VMoSi<sub>2</sub>C<sub>4</sub> in P3m1, at 4 GPa by PET-OMAD-S (machine-learned potential) (remark: without LO-TO splitting) => highest phonon wavenumber at q = 0 (without LO–TO splitting) 867 cm⁻¹